crystal & space group & theory & average of the 6 shortest interatomic distances from the Al site [Å] \\
\hline
YAlTaNbO8 & P2 & r2SCAN meta-GGA & 1.973 \\
ScCu$_2$AlO$_4$ & No. 12 & DFT (PBEsol) & 1.942 \\
AlSc$_2$GaN$_4$ & No. 12 & DFT (PBEsol) & 2.095 \\
Sc$_2$AlN$_3$ & No. 12 & DFT (PBEsol) & 2.143 \\
ScAlSi$_2$O$_7$ & No. 5 & DFT (PBE) & 1.948 \\
WAl$_3$N$_4$ & No. 10 & DFT (PBE) & 2.071 \\
YAl$_3$N$_4$ & No. 12 & DFT (PBEsol) & 2.110 \\
Al$_2$GeSiO$_7$ & No. 8 & DFT (PBEsol) & 2.051 \\
Nb$_2$AlN$_3$ & No. 12 & DFT (PBEsol) & 2.023 \\
Al$_2$Ta$_3$C$_5$ & No. 12 & r2SCAN meta-GGA & 2.186 \\
YSc$_4$AlN$_6$ & No. 8 & r2SCAN meta-GGA & 2.216 \\
Y$_6$AlGaN$_8$ & No. 12 & DFT (PBE) & 2.235 \\